HfO2 (space group Pca21), Sr on Hf's site next to Ta on Hf's site; HSE06 (remark: some electrons of Sr_Hf–Ta_Hf(-4) may be the host's own); binding energy (positive if they attract) (Sr_Hf(-2) + Ta_Hf(-2) → Sr_Hf–Ta_Hf(-4)) -0.10 eV